compound & space group & system & functional & remark & result \\
\hline
Ba4CuAuBi2 & P4/mmm & - & BEEF-vdW & - & hole conductivity effective mass (directional harmonic mean) 0.172 m_0 \\
W3MoO12 & Pmmm & - & LDA & doubtful: it includes the strain energy of another functional's geometry & formation energy from the elements -2.4 eV/atom \\
tetragonal magnesium boron nitride (Mg3BN3) & P4/mmm, tetragonal & +1.5% biaxial strain in (100), no Poisson relaxation & evGW@r2SCAN & - & computed minimum direct band gap 2.309 eV \\
trigonal Ta2Ti2Cu3 & P3m1, trigonal & - & LDA & - & DOS within ~0.2 eV of EF 1.079 states/eV per atom \\
trigonal Ni3In2 & P-3m1, trigonal & - & r2SCAN & - & lattice parameter a 4.104 Å; unit-cell parameter c 5.311 Å; density ρ 8.696 g/cm^3; average nearest-neighbour interatomic distance 2.502 Å \\
orthorhombic InAlSe3 & Cmc21, orthorhombic & (010)-plane biaxial strain: +1.5% & DD-RSH-CAM & - & computed minimum direct band gap 2.369 eV \\
tetragonal MgTlAlTe4 & I-4, tetragonal & - & PBEsol & - & lowest zone-centre optic mode frequency (negative when imaginary) 45.18 cm-1 \\
tetragonal bismuth niobate (BiNbO4) & I41/amd, tetragonal & - & LAK & - & CBM effective mass 0.53 m_0 \\